[r2SCAN meta-GGA] Hf3ZrNi4Ge4 (space group Pm): mean distance from Hf to its 16 nearest neighbours = 3.026 Å, mean distance from Zr to its 16 nearest neighbours = 3.035 Å